{"formula": "intermediate in the aqueous cleavage of the Ga-As bond of Ga(OH)2(H2O)-AsH2 (a cluster model of GaAs) by water", "case": "3 further explicit waters, in pure water, hydrolysis; at this point: with the bond whole and no new group other than water on the metal", "xc": "ωB97M-V/SMD//B3LYP-D4", "Wiberg bond order between the central Ga and the leaving As": 0.67, "net atomic charge of the gallium centre from intrinsic atomic orbitals [e]": 1.20, "net atomic charge of the leaving As from IAO population analysis [e]": 0.39}
{"formula": "first transition state in the aqueous cleavage of the Ga-As bond of Ga(OH)2(H2O)-AsH2 (a cluster model of GaAs) by acid hydrolysis with H3O⁺", "case": "6 further explicit waters, etchant at 1 mol/L, hydrolysis; at this point: 3 H transfers", "xc": "ωB97M-V/SMD//B3LYP-D4", "Wiberg bond order between the central Ga and the leaving As": 0.85, "net atomic charge of the gallium centre from intrinsic atomic orbitals [e]": 1.15, "net atomic charge of the leaving As from IAO population analysis [e]": 0.15}
{"formula": "the second intermediate in the aqueous cleavage of the Ga-As bond of GaCl2(H2O)-AsH2 (a cluster model of GaAs) by HCl", "case": "3 further explicit waters, etchant at 1 mol/L, its parts already together, a path on which the metal first binds the new group; at this point: with the bond whole and a new group other than water on the metal", "xc": "ωB97M-V/SMD//B3LYP-D4", "Wiberg bond order between the central Ga and the leaving As": 0.74, "net atomic charge of the gallium centre from intrinsic atomic orbitals [e]": 0.69, "net atomic charge of the leaving As from IAO population analysis [e]": 0.44}
{"formula": "TS2 for cleavage of the Ga–As bond of the GaAs model cluster Ga(OH)₂(H₂O)-AsH₂ by H₃PO₄ in water", "case": "1 further explicit water, etchant at 1 mol/L, a path on which the metal first binds the new group; at this point: 2 H transfers", "xc": "ωB97M-V/SMD//B3LYP-D4", "Wiberg bond order between the central Ga and the leaving As": 0.80, "net atomic charge of the gallium centre from intrinsic atomic orbitals [e]": 1.14, "net atomic charge of the leaving As from IAO population analysis [e]": 0.11}
{"formula": "first intermediate in the cleavage of the Ga–As bond of the GaAs cluster model Ga(OH)₂(H₂O)-AsH₂ by H₃PO₄ in aqueous solution", "case": "3 further explicit waters, etchant at 1 mol/L, a path on which the metal first binds the new group; at this point: with the bond whole and a new group other than water on the metal", "xc": "ωB97M-V/SMD//B3LYP-D4", "Wiberg bond order between the central Ga and the leaving As": 1, "net atomic charge of the gallium centre from intrinsic atomic orbitals [e]": 1.06, "net atomic charge of the leaving As from IAO population analysis [e]": -0.10}
{"formula": "reaction intermediate for Ga–As bond cleavage by OH⁻ in the GaAs cluster model Ga(OH)₂(H₂O)-AsH₂ in aqueous solution", "case": "no further explicit waters, etchant at 1 mol/L, hydrolysis; at this point: with the bond broken and no new group other than water on the metal", "xc": "ωB97M-V/SMD//B3LYP-D4", "Wiberg bond order between the central Ga and the leaving As": 0.04, "net atomic charge of the gallium centre from intrinsic atomic orbitals [e]": 1.36, "net atomic charge of the leaving As from IAO population analysis [e]": -0.60}